In4Se2TeS, two-dimensional (2D) nanosheet / r2SCAN meta-GGA (remark: doubtful: it includes the strain energy of another functional's geometry) / E_mix (reference: In2SeS and In2SeTe sheets of the same type): -2.961 meV atom⁻¹